Simulation summary

[PET-OMat-S (machine-learned potential)] ordered PbSnSTe0.25Se0.75 [#160]: elastic stiffness coefficient c44 = 19.45 GPa, maximum zone-centre phonon frequency ω_max of the modelled cell = 178.6 cm-1, formation energy referenced to the R3m phases of PbSnSSe and PbSnSTe = 5.657 meV per atom, polycrystalline Poisson's ratio ν (Hill average) = 0.281, longitudinal wave velocity of the polycrystalline aggregate = 2.881 km/s, S-wave velocity of the polycrystalline material = 1.590 km/s
[PET-OMat-S (machine-learned potential)] ordered ZnS0.8Te0.2 [#119]: elastic stiffness coefficient c44 = 37.96 GPa, polycrystalline Poisson's ratio ν (Hill average) = 0.296, longitudinal wave velocity of the polycrystalline aggregate = 4.772 km/s, S-wave velocity of the polycrystalline material = 2.567 km/s, elastic Debye temperature θD = 304.9 K
[PET-MAD-S 1.6 (machine-learned potential)] Au3AsS3 [#161]: elastic stiffness coefficient c44 = 12.66 GPa, maximum zone-centre phonon frequency ω_max of the modelled cell = 366.3 cm-1, polycrystalline Poisson's ratio ν (Hill average) = 0.347, longitudinal wave velocity of the polycrystalline aggregate = 2.267 km/s, S-wave velocity of the polycrystalline material = 1.097 km/s, elastic Debye temperature θD = 130.7 K
[PET-OMat-S (machine-learned potential)] Bi6HfSr [#123]: elastic stiffness coefficient c44 = 12.46 GPa
[MACE-MPA-0 (machine-learned potential)] ZnPtY [#107]: elastic stiffness coefficient c44 = 6.40 GPa, polycrystalline Poisson's ratio ν (Hill average) = 0.404, longitudinal wave velocity of the polycrystalline aggregate = 3.468 km/s, S-wave velocity of the polycrystalline material = 1.393 km/s, elastic Debye temperature θD = 173.7 K
[PET-OMat-S+D3(BJ) (machine-learned potential)] Ga2TeSe [P3m1]: elastic stiffness coefficient c44 = 10.31 GPa, polycrystalline Poisson's ratio ν (Hill average) = 0.248
[DFT-PBEsol] In4Ga4As4Bi3Sb [R3m] (remark: doubtful): elastic stiffness coefficient c44 = 21.03 GPa, polycrystalline Poisson's ratio ν (Hill average) = 0.365, longitudinal wave velocity of the polycrystalline aggregate = 3.297 km/s, S-wave velocity of the polycrystalline material = 1.521 km/s, elastic Debye temperature θD = 165.1 K
[MACE-MPA-0 (machine-learned potential)] Ni6PtFe [#123]: elastic stiffness coefficient c44 = 126.1 GPa, polycrystalline Poisson's ratio ν (Hill average) = 0.307
[SevenNet-0 (machine-learned potential)] ordered In0.5Ga0.5BiO3 [#146]: elastic stiffness coefficient c44 = 36.73 GPa, maximum zone-centre phonon frequency ω_max of the modelled cell = 603.5 cm-1, formation energy referenced to the R3 phases of In3GaO6 and Bi3GaO6 = -32.57 meV per atom, polycrystalline Poisson's ratio ν (Hill average) = 0.326, longitudinal wave velocity of the polycrystalline aggregate = 4.152 km/s, S-wave velocity of the polycrystalline material = 2.110 km/s
[MACE-MPA-0+D3(BJ) (machine-learned potential)] CaSrPCl [#123]: elastic stiffness coefficient c44 = 22.19 GPa, polycrystalline Poisson's ratio ν (Hill average) = 0.234, longitudinal wave velocity of the polycrystalline aggregate = 5.360 km/s, S-wave velocity of the polycrystalline material = 3.157 km/s, elastic Debye temperature θD = 349.2 K
[PET-OMat-S (machine-learned potential)] ScLi6Na [#166]: elastic stiffness coefficient c44 = 4.98 GPa, polycrystalline Poisson's ratio ν (Hill average) = 0.377, longitudinal wave velocity of the polycrystalline aggregate = 4.503 km/s, S-wave velocity of the polycrystalline material = 2.001 km/s, elastic Debye temperature θD = 239.4 K
[SevenNet-l3i5 (machine-learned potential)] TiMoN2 [P-3m1]: elastic stiffness coefficient c44 = 59.20 GPa